DFT results

rutile germanium dioxide (P42/mnm), chromium substitutional on germanium (Cr_Ge), charge +1, spin 1/2, about D2h symmetry, nucleus: Ge with 6 O at 1.86 to 1.92 Å, 3.44 Å from the atom with the most spin, mean of 4 alike
functional: DD-PBE0 on HSE06 geometries
⁷³Ge quadrupolar coupling constant: 16.2 MHz
Voronoi spin population of the atom: 0.001 electrons